Crystal; Space group; Case; Theory; Remark; Result
dissociative (e,2e) reaction of gas-phase POI leading to neutral PI and the O⁺ ion; -; -; CCSD(T)//ωB97X-D3(BJ); not checked against measurements; thermochemical reaction threshold ΔE(0 K) 19.73 eV
La₂RhIn₈; P4/mmm; crystal structure from r2SCAN; PBEsol; -; "Sharvin conductance per unit area through the (001) plane 0.280 ×10¹⁵ S/m²; Sharvin conductance per unit area through the (100) plane 0.464 ×10¹⁵ S/m²; Sharvin conductance per unit area through the (110) plane 0.486 ×10¹⁵ S/m²; Sharvin conductance per unit area through the (101) plane 0.453 ×10¹⁵ S/m²; Sharvin conductance per unit area through the (111) plane 0.474 ×10¹⁵ S/m²"
gaseous InMe2(AsH3); -; name: (arsine)dimethylindium; binary-encounter-Bethe (BEB) theory on Hartree-Fock orbitals with an ωB97M-V threshold; not checked against measurements; "total electron impact ionisation cross-section at 8 eV 0.524 Å²; total electron impact ionisation cross-section at 10 eV 1.13 Å²; total electron impact ionisation cross-section at 12 eV 2.04 Å²; total electron impact ionisation cross-section at 15 eV 3.68 Å²; total electron impact ionisation cross-section at 20 eV 7.39 Å²; total electron impact ionisation cross-section at 30 eV 12.0 Å²"
12.5 cat.% La + 6.25 cat.% Si co-doped tetragonal ZrO₂ (P42/nmc) with compensating O vacancies on 3.12% of O sites; -; no applied stress, one SQS realization with cell contents Zr₂₆La₄Si₂O₆₂; HSE06 on r2SCAN+rVV10 geometries; "not checked against measurements; the polar phase is strongly distorted; the tetragonal cell is distorted, and is tetragonal only on average"; "HOMO energy relative to the polar Pca2_1 phase, anion-aligned -0.04 eV; CBM relative to the polar Pca21 phase's CBM, anion-aligned 0.05 eV"